Y$_{2}$ScAu(010) (#44), 7.6 Å thick film
functional: r2SCAN
density of states within about 0.2 eV of the Fermi level: 1.595 states/eV per atom

Sc$_{5}$HfZn$_{6}$, thin (010)-oriented layer, slab thickness ca. 14 Å, Miller indices {110} referred to the underlying cubic lattice
functional: SOGGA
density of states within about 0.2 eV of the Fermi level: 1.087 states/eV per atom

Hf$_{2}$PdAu$_{3}$ (#99)
functional: PBEsol
density of states within about 0.2 eV of the Fermi level: 0.296 states/eV per atom
shear modulus (Hill average): 63.62 GPa
Young's modulus (Hill average): 170.9 GPa
elastic constant C11: 215.9 GPa
elastic constant C12: 180.9 GPa
elastic constant C13: 127.8 GPa

TiNb$_{3}$C$_{2}$P$_{2}$(11$\bar{2}$0) (#156), 8.1 Å thick film
functional: vdW-DF-cx
density of states within about 0.2 eV of the Fermi level: 0.553 states/eV per atom

InNiBi (#216)
functional: HSE06
density of states within about 0.2 eV of the Fermi level: 0.323 states/eV per atom
mean Fermi velocity: 9.913 10⁵ m/s

La$_{2}$NiAgZn (#11)
functional: SG4
density of states within about 0.2 eV of the Fermi level: 0.816 states/eV per atom

Sc4InGaN2 (P-6m2), (11-20) surface, 6.4 Å film
functional: r2SCAN+SOC
density of states within about 0.2 eV of the Fermi level: 0.651 states/eV per atom

TiPt(001) (#62), 8.2 Å thick film
functional: TM
density of states within about 0.2 eV of the Fermi level: 0.909 states/eV per atom

SrPdZnGe$_{2}$(100) (#119), 4.3 Å thick film
functional: PBEsol
density of states within about 0.2 eV of the Fermi level: 0.540 states/eV per atom

VMo2C2 (R-3m)
functional: LDA
density of states within about 0.2 eV of the Fermi level: 0.547 states/eV per atom

Bi2SbTe (R-3m), (11-20) surface, 13.8 Å film
functional: HSE06
remark: doubtful
density of states within about 0.2 eV of the Fermi level: 0.226 states/eV per atom

Mo$_{4}$BSi(101) (#124), 3.7 Å thick film
functional: LDA
density of states within about 0.2 eV of the Fermi level: 0.656 states/eV per atom

Mg$_{2}$ScPd$_{2}$(10$\bar{1}$0) (#164), 11.7 Å thick film
functional: HISS
density of states within about 0.2 eV of the Fermi level: 0.370 states/eV per atom

PdCu2 (I4/mmm)
functional: HSE06
density of states within about 0.2 eV of the Fermi level: 0.187 states/eV per atom
mean Fermi velocity: 11.94 10⁵ m/s

BaSc$_{2}$S$_{3}$(11$\bar{2}$0) (#164), 3.8 Å thick film
functional: vdW-DF3-opt2
density of states within about 0.2 eV of the Fermi level: 0.662 states/eV per atom

Ta$_{3}$Te$_{2}$ (#139), free-standing 2D crystal, 1-layer
functional: rev-vdW-DF2
density of states within about 0.2 eV of the Fermi level: 0.453 states/eV per atom

RhPt(10$\bar{1}$1) (#166), 4.7 Å thick film
functional: WC
density of states within about 0.2 eV of the Fermi level: 1.907 states/eV per atom

Ti6C2O (P42/mnm), (001) surface, 4.6 Å film
functional: rMS-RPBEl
density of states within about 0.2 eV of the Fermi level: 1.000 states/eV per atom

Hf$_{3}$Mo$_{2}$Pd(010) (#65), 6.9 Å thick film
functional: HISS
density of states within about 0.2 eV of the Fermi level: 0.736 states/eV per atom

Ca$_{3}$Sn(10$\bar{1}$1) (#176), 12.4 Å thick film
functional: PBEsol
density of states within about 0.2 eV of the Fermi level: 0.688 states/eV per atom

Pu$_{2}$Pd$_{2}$In(101) (#127), 6.9 Å thick film
functional: SOGGA
remark: not the ground state
density of states within about 0.2 eV of the Fermi level: 3.565 states/eV per atom
spin polarisation near the Fermi level: 86.11 %
largest spin moment on one atom: 5.538 μB

CaLa2Pt2PdSn3 (Amm2), (010) surface, 13.1 Å film
functional: r2SCAN
density of states within about 0.2 eV of the Fermi level: 0.430 states/eV per atom

TiNb(110) (#129), 6.9 Å thick film
functional: r2SCAN
density of states within about 0.2 eV of the Fermi level: 1.557 states/eV per atom

Ti$_{3}$Cu$_{4}$Si$_{2}$(10$\bar{1}$0) (#189), 10.5 Å thick film
functional: PBEsol
density of states within about 0.2 eV of the Fermi level: 0.665 states/eV per atom

Co$_{4}$Ni$_{5}$(100) (#139), 3.7 Å thick film
functional: LDA
density of states within about 0.2 eV of the Fermi level: 1.529 states/eV per atom
spin polarisation near the Fermi level: -75.23 %
largest spin moment on one atom: 1.887 μB

Ti$_{3}$Ge(110) (#63), 10.0 Å thick film
functional: HSE06
density of states within about 0.2 eV of the Fermi level: 0.645 states/eV per atom

TiNbCAs(11$\bar{2}$0) (#187), 6.5 Å thick film
functional: r2SCAN
density of states within about 0.2 eV of the Fermi level: 0.412 states/eV per atom

Ba$_{6}$PN$_{2}$(010) (#12), 6.2 Å thick film
functional: r2SCAN
density of states within about 0.2 eV of the Fermi level: 0.449 states/eV per atom

YbCuSb$_{2}$, thin (100)-oriented layer, thickness ≈ 13 Å, Lu substituted for the outermost Yb
functional: PBEsol
remark: doubtful
density of states within about 0.2 eV of the Fermi level: 0.790 states/eV per atom

Ti4NbRu5 (P4/mmm), (110) surface, 6.5 Å film
functional: BLYP
density of states within about 0.2 eV of the Fermi level: 0.811 states/eV per atom

Y$_{2}$Al$_{3}$Si$_{2}$(001) (#12), 6.4 Å thick film
functional: r2SCAN
density of states within about 0.2 eV of the Fermi level: 0.283 states/eV per atom

HfTa$_{5}$W$_{6}$(001) (#71), 20.5 Å thick film
functional: HSE06
density of states within about 0.2 eV of the Fermi level: 0.783 states/eV per atom